According to r2SCAN, CsPt3Pb3 (R-3m) has a magnetic moment of 0.00 μB/atom. According to r2SCAN, Ti2RhH2 (I4/mmm) has a density of 6.57 g/cm³, an energy above competing phases of 31 meV/atom, a cohesive energy of 4.52 eV/atom and a states at Fermi level of 0.58 per eV per atom. At the r2SCAN level, Ni4BeB4 (C2/c) shows a density of 6.78 g/cm³, an energy above competing phases of 58 meV/atom, a cohesive energy of 5.46 eV/atom and a states at Fermi level of 0.31 per eV per atom. According to phonons alone in r2SCAN, at 300 K, CaAg5P (P4/nmm) has a mean free path of electrons at 300 K in r2SCAN of 32.5 nm.